At the r2SCAN-D4//ωB97X-D3(BJ) level, IrCl₃ + Al(CH₃)₃ → Ir(CH₃)Cl₂ + Al(CH₃)₂Cl (gas-phase ligand exchange) (remark: not checked against measurements; strong spin-orbit coupling is left out) shows a reaction enthalpy at 298 K of -161.5 kJ/mol. According to r2SCAN+rVV10//rev-vdW-DF2, the reaction Mo((CH3)3CN)2(N(CH3)2)2* → Mo((CH3)3CN)2(N(CH3)2)* + N(CH3)2* on Mo(110) (remark: the same calculation in rev-vdW-DF2 missed its lab check) has an activation barrier from the adsorbed reactant of 0.74 eV and an energy of the transition state relative to the gas-phase reactant of -4.54 eV. At the DD-r2SCAN level, Co on Ga's site in beta-Ga2O3 (C2/m) (in its lowest form at each charge) (remark: not checked against measurements) shows a relaxation volume (charge +1, Fermi level at the valence band top) of -4.7 Å³ and a relaxation volume (charge +1, Fermi level at the conduction band bottom) of 2.5 Å³. At the one-shot HSE06 on r2SCAN+rVV10 orbitals and geometries level, a free-standing (101) film of 6 cation layers cut from tetragonal (P42/nmc) HfO2 (indexed on a 3.6 × 3.6 × 5.2 Å cell, bare, doped with 1 Nb for Hf and 1 N for O per 45 Å² cell, dopants in the middle layers) (remark: not checked against measurements; the doped film is only metastable; the k-mesh can miss a band edge) shows an ionisation energy (face with the higher vacuum level) of 7.85 eV, an ionisation energy (face with the lower vacuum level) of 7.82 eV, an electron affinity (face with the higher vacuum level) of 2.85 eV, an electron affinity (face with the lower vacuum level) of 2.81 eV and a theoretical band gap (counting any surface states) of 5.01 eV.